Computed values

Compound  Space group  Case  Method  Remark  Result
Ge(111), with one H on each top Ge atom  -  etch step (*Ge)SiH2(OH) + HF(g) → *GeH + SiH2F(OH)(g) (HF breaking the last Si-Ge back bond), 1.25 nm² cell  r²SCAN+rVV10  -  interatomic distance between the newly bonded Ge and H atoms in the product 1.54 Å
HCOOH(ads) → COOH(ads) + H(ads) on Mo(110) at an I precoverage of 5.3 nm⁻²  -  simulation cell of 1.12 nm² in the surface plane  r²SCAN+rVV10//rev-vdW-DF2  not checked against measurements  reaction energy with each species adsorbed separately -0.56 eV
a-Si3N4 carrying 4.3 F and 4.3 NH per square nanometre  -  O atom (in O2; bonded to O, and to Si of the surface) of reacted O2 (split into O (on N) and O (on Si)), surface coverage 0.86 nm⁻²  r²SCAN on r²SCAN+rVV10 geometries  one small patch, and a learned potential made the glass; the surface is metastable, as it has a lower form; other products may be lower  Bader charge on O in the ground state -0.94 e
C11b WSi2 with Co substituted on W sites at the (112)[1-10] symmetric tilt grain boundary  -  Γ = 1/0.82 atoms/nm²  RPBE  not checked against measurements  Rice-Wang change in work of separation per solute atom, solute at its most stable site on either fracture surface (negative if embrittling) -1.22 eV
amorphous mixed oxide of indium, gallium and zinc in the atomic proportions 2:1:1  -  O atom (neighbours Ga at 1.83 Å (which has 4 O), In at 2.19 Å (5 O), In at 2.21 Å (6 O), In at 2.58 Å (6 O)), undefected host, quenched structure no. 5, broadening width 1 eV, energies corrected to reproduce the experimental peak in ZnO  LAK with a full core hole on r²SCAN geometries  not checked against measurements; a learned potential made the glass  O K-edge XANES peak height (absolute cross section, peak 1 of 3) 0.99 Mb; cross section at the 2nd of 3 maxima in the O K-edge NEXAFS 0.98 Mb; O K-edge XAS peak height (absolute cross section, 3rd of 3 peaks) 0.40 Mb
GaSb (F-43m) with P replacing 3.12% of the Sb atoms (5.5×10²⁰ cm⁻³)  -  periodic impurity array (q = 0), undoped r2SCAN+rVV10 latt. params., w/o SOC  DFT-r2SCAN  not checked against measurements  height of the L valley above the bottom of the conduction band in the pure host 0.194 eV; conduction valley shift (E_L − E_c)_doped − (E_L − E_c)_undoped 0.041 eV; height of the valley at 0.81 of the Γ-to-X distance above the bottom of the conduction band in the pure host 0.557 eV; Δ-valley shift with respect to the CB edge due to doping (valley at 0.81 of Γ→X) 0.073 eV
monoclinic ZrO2  P21/c  Te on O's site, charge -1, spin 1/2, on the O site with 3 Zr at a mean 2.09 Å, about C1 symmetry, nucleus: Zr with 7 O at 2.06 to 2.26 Å, 3.22 Å from the atom with the most spin  PBEsol on HSE06 geometries  hardly checked against measurements for such a metal; the orbital term is left out, and may be large; the isotropic part lacks core polarization  b(⁹¹Zr) (axial hf coupling, A∥ = a + 2b) -1.55 MHz
amorphous mixed oxide of indium, gallium and zinc in the atomic proportions 4:1:1  -  11 O atoms (those within 4 Å of the defect) at an O vacancy holding one H (charge -1; as H on metal; the missing O was bonded to 3 In; nearest metals In at 2.0 Å, In at 2.1 Å, In at 2.3 Å, In at 3.1 Å and In at 3.3 Å)  DFT-r2SCAN  not checked against measurements; a learned potential made the glass; metals trap two of the electrons, and in HSE06 such forms are almost never as stable as charge +1; includes a lasting rearrangement of the glass; without the cell's charged background, about 0.2 eV higher per unit of positive charge  mean initial-state ΔE_B(O 1s) relative to the same atoms with no defect -0.16 eV
Sb2Te3  -  primary knock-on tellurium atom, tetradymite structure, 6 bonded Sb neighbours, 140-atom simulation cell, 0 K, lattice from r2SCAN+rVV10, PKA velocity along [-0.35 1 -0.65 0.03], misaligned 36° from the nearest bond direction, straight-line closest approach 0.9 Å to the Te atom 4.2 Å downstream, single MD trajectory after a 10.9 eV recoil  HSE06 on r²SCAN geometries  not checked against measurements  total formation energy of the relaxed residual defects 0.97 eV
gaseous NbF4(NHtBu)  -  name: (tert-butylamido)tetrafluoroniobium  ωB97M-V//ωB97X-D3(BJ)  the ion is at best metastable  ΔE for cation relaxation from the neutral equilibrium structure -1.09 eV
In2O3 (amorphous)  -  hydroxyl's O at an O vacancy holding two H (charge +2)  r²SCAN ΔSCF  a learned potential made the glass  1-standard-deviation spread of the O 1s XPS chemical shift over 7 sites 0.44 eV
amorphous mixed oxide of indium, gallium and zinc in the atomic proportions 10:1:1  -  H atom (neighbours In at 1.95 Å (which has 4 O), In at 2.02 Å (4 O); nearest O at 2.72 and 2.80 Å) at an O vacancy holding one H (charge +1; as H on metal; the missing O was bonded to 4 In; nearest metals In at 2.1 Å, In at 2.1 Å, In at 2.5 Å, In at 2.9 Å and Zn at 3.7 Å)  DFT-r2SCAN  such values missed their lab check, which had only other elements; a learned potential made the glass  ²H C_Q 0.040 MHz; asymmetry parameter of the nuclear quadrupole interaction 0.54
amorphous In-Ga-Zn oxide (In:Ga:Zn = 1:4:1)  -  Ga atom (bonded to 5 O; 2.48 Å from the defect) at interstitial H (charge -1; as a hydroxyl; nearest metals Zn at 2.4 Å, Ga at 2.5 Å, In at 2.6 Å, Zn at 2.7 Å and Zn at 2.7 Å)  HSE06 on r²SCAN geometries  such values missed their lab check; a learned potential made the glass; it may ionize in a larger cell; metals trap two of the electrons, and in HSE06 such forms are almost never as stable as charge +1  C_Q(⁷¹Ga) -26.5 MHz
splitting of surface-bound SiCl4 into adsorbed SiCl3 and one chlorine adatom on the silicon-terminated (110) face of Mo3Si precovered with 7.4 bromine atoms per square nanometer  -  simulation cell of 1.35 nm² in the surface plane  RPBE//rev-vdW-DF2  the saddle has no imaginary mode on a rigid slab; the layer rearranges into a higher form than its reference, and a lower one may exist; a lower path may have been missed; the reactant is unbound in this method, so this means little  E_a from the adsorbed reactant 3.77 eV
Si-I  -  Sn_Si–Ni_i center, charge +1, spin 1/2, about Cs symmetry, nucleus: Si with 3 Si at 2.34 to 2.36 Å, 1 Ni at 2.38 Å and 1 Sn at 2.66 Å, 2.38 Å from the atom with the most spin, mean of 2 alike  DFT-HSE06  sensitive to the k-mesh; the isotropic part lacks core polarization  ²⁹Si principal hyperfine coupling constant (smallest in magnitude) -1.95 MHz; ²⁹Si principal hyperfine coupling constant (intermediate in magnitude) 10.8 MHz; ²⁹Si principal hyperfine coupling constant of largest magnitude 13.3 MHz
bare zinc-blende ZnS(110)  -  surface Zn atom (bonded to 3 S, and to O of the adsorbate; 0.3 Å below the adsorbate-free surface's top heavy atom) beside intact adsorbed acetic acid, coverage 0.82 per nm²  PBEsol ΔSCF on r²SCAN+rVV10 geometries  its lab check passed, but had no case like this; its calibration, in a metal, may not carry over  Zn 2p3/2 BE (vs. E_vac of the adsorbate-free surface, one-point calibration to experiment) 1027.02 eV